LiNi5Ge3 (space group P63/mcm) by DFT-r2SCAN => formation energy from the elements -0.25 eV per atom
SmPdGa (space group No. 62) by DFT-r2SCAN => formation energy from the elements -0.92 eV per atom
Lu17Al6MoO36 (space group No. 1) by DFT-r2SCAN => formation energy from the elements -3.60 eV per atom
ordered In0.875Al0.125Sb (space group No. 216) by r²SCAN+rVV10 => formation energy from the elements -0.20 eV per atom
γ-In2Se3 (space group No. 169) by r²SCAN+rVV10 => formation energy from the elements -0.67 eV per atom [experiment: In2Se3 (SOL-A): formation enthalpy = -78 kcal/mol (298 K)]
Ba5Ti2W2O15 (space group No. 164) by DFT-r2SCAN => formation energy from the elements -3.12 eV per atom
CrAl4 (space group No. 8) by DFT-r2SCAN => formation energy from the elements -0.10 eV per atom [experiment: CrAl4 (phase not stated): formation enthalpy = -16.4 kcal/mol (298 K)]
Mo32C15 (space group P2), no spin by DFT-r2SCAN => formation energy from the elements -0.12 eV per atom
Sr6P3N (space group No. 148) by DFT-r2SCAN => formation energy from the elements -1.11 eV per atom
Ta2Te (space group No. 129) by DFT-r2SCAN => formation energy from the elements -0.25 eV per atom
Mg8ZnIr7F48 (space group No. 148) by DFT-r2SCAN => formation energy from the elements -2.49 eV per atom
MgCd2Te3 (space group No. 9) by DFT-r2SCAN => formation energy from the elements -0.73 eV per atom
Al7RuW12O48 (space group No. 1) by DFT-r2SCAN => formation energy from the elements -2.50 eV per atom
tetragonal spinel Cu2GeO4 by DFT-HSE06 => formation energy from the elements -1.14 eV per atom
AgBrF5 (space group No. 2) by r²SCAN+D4 => formation energy from the elements -1.09 eV per atom
SnBrCl (space group No. 62) by DFT-r2SCAN => formation energy from the elements -1.00 eV per atom
Mn2Pt6B (space group No. 225) by DFT-r2SCAN => formation energy from the elements -0.53 eV per atom
Ag2CdSnSe3S (space group No. 8) by DFT-r2SCAN => formation energy from the elements -0.42 eV per atom
Hf4CN (space group No. 109), spin-unpolarized by DFT-r2SCAN => formation energy from the elements -1.04 eV per atom
calcite-type GaBO3 (space group R-3c) by r²SCAN+rVV10 => formation energy from the elements -2.39 eV per atom
CoCr2Se4 (space group No. 12) by DFT-r2SCAN => formation energy from the elements -0.68 eV per atom
ZnAl35As36 (space group No. 164), spin-unpolarized by DFT-r2SCAN => formation energy from the elements -0.30 eV per atom
V3O5 (space group No. 13) by DFT-HSE06 => formation energy from the elements -2.72 eV per atom [experiment: formation enthalpy = -465 kcal/mol (298 K)]
LaSb3Se6 (space group No. 11) by r²SCAN+rVV10 => formation energy from the elements -0.80 eV per atom